DFT results

- LiEuGaF6 in P312: r2SCAN+rVV10 (remark: the magnetic order is undecided) site magnetic moment (max.) 6.77 μ_B, magnetization 0.69 T, E(lowest non-FM order) − E(FM) 0.0 meV per magnetic atom
- UIn3 in Pm-3m: DFT-r2SCAN site magnetic moment (max.) 2.56 μ_B, magnetization 0.00 T, abs(P(E_F)) 0.0 %, E(lowest non-FM order) − E(FM) -41 meV per magnetic atom; vs measured: ordered moment 1 μB (AuCu3 type, for U, neutron diffraction or Mössbauer)
- NiFeN in P4/mmm: DFT-r2SCAN (remark: the magnetic order is undecided) site magnetic moment (max.) 2.65 μ_B, magnetization 1.15 T, abs(P(E_F)) 24 %, E(lowest non-FM order) − E(FM) 2 meV per magnetic atom
- Ca2La3Pb3 in P63/mcm: DFT-r2SCAN site magnetic moment (max.) 0.09 μ_B, magnetization 0.04 T, abs(P(E_F)) 5 %, E(lowest non-FM order) − E(FM) 35 meV per magnetic atom
- Ru2VSb in Fm-3m: DFT-r2SCAN site magnetic moment (max.) 1.89 μ_B, magnetization 0.00 T, E(lowest non-FM order) − E(FM) -36 meV per magnetic atom
- BeFe(BF4)F3 in P1: r2SCAN+U (remark: the magnetic order is undecided) site magnetic moment (max.) 3.43 μ_B, magnetization 0.34 T, E(lowest non-FM order) − E(FM) 0.0 meV per magnetic atom
- RuVO2F6 in P1: r2SCAN+U (remark: the magnetic order is undecided) site magnetic moment (max.) 0.89 μ_B, magnetization 0.03 T, abs(P(E_F)) 65 %, E(lowest non-FM order) − E(FM) -65 meV per magnetic atom
- LiNiO2 in I41/amd: r2SCAN+U (remark: the magnetic order is undecided) site magnetic moment (max.) 0.95 μ_B, magnetization 0.00 T, abs(P(E_F)) 0.0 %, E(lowest non-FM order) − E(FM) -4 meV per magnetic atom
- Ti2FeNi in P4/mmm: DFT-r2SCAN site magnetic moment (max.) 1.63 μ_B, magnetization 0.10 T, abs(P(E_F)) 10 %, E(lowest non-FM order) − E(FM) 4 meV per magnetic atom
- Li2MnCl4 in C2/m: r2SCAN+rVV10 site magnetic moment (max.) 4.40 μ_B, magnetization 0.00 T, E(lowest non-FM order) − E(FM) -4.7 meV per magnetic atom
- NaCuF3 in Ibam: DFT-r2SCAN site magnetic moment (max.) 0.73 μ_B, magnetization 0.00 T, E(lowest non-FM order) − E(FM) -49 meV per magnetic atom
- Ni2FeSe4 in C2/m: DFT-r2SCAN site magnetic moment (max.) 3.31 μ_B, magnetization 0.16 T, abs(P(E_F)) 62 %
- Y3MnAl3Ge2 in P-62m: DFT-PBE site magnetic moment (max.) 2.51 μ_B, magnetization 0.00 T, abs(P(E_F)) 0.0 %, E(lowest non-FM order) − E(FM) -106 meV per magnetic atom
- Sr2MnInO5 in Ima2: r2SCAN+U site magnetic moment (max.) 3.20 μ_B, magnetization 0.00 T, E(lowest non-FM order) − E(FM) -59 meV per magnetic atom
- ZrWCo4Ga2 in I41/amd: DFT-r2SCAN site magnetic moment (max.) 1.17 μ_B, magnetization 0.44 T, abs(P(E_F)) 100 %, E(lowest non-FM order) − E(FM) 114 meV per magnetic atom
- CsNa2FeAs2 in C2/m: DFT-r2SCAN site magnetic moment (max.) 3.32 μ_B, magnetization 0.00 T, E(lowest non-FM order) − E(FM) -347 meV per magnetic atom